Q: What does PET-OMat-S (machine-learned potential) give for a (0 1 0) slab of orthorhombic In$_{2}$GaN$_{2}$As (Imm2, #44) (film thickness 5.6 Å)?
A: The surface energy σ is 0.87 J m⁻².

Q: What does DFT-LDA give for a (1 0 1) slab of tetragonal tungsten disilicide (I4/mmm, #139) (film thickness 14.9 Å) (remark: doubtful: it includes the strain energy of another functional's geometry)?
A: The surface energy σ is 2.47 J m⁻².